Simulation summary

Within DFT-r2SCAN, orthorhombic Ba2WPN5 (Pnma) is found to have a volume of 18.1 Å³ per atom.
defect stannite ZnIn2Se4 (I-42m) was studied in r2SCAN+rVV10, where its density equals 5.39 g/cm³ and its cohesive energy equals 3.28 eV/atom. When ZnIn2Se4 (tetragonal) is measured, the density is 5.443 g/cm³ (calculated from X-ray cell).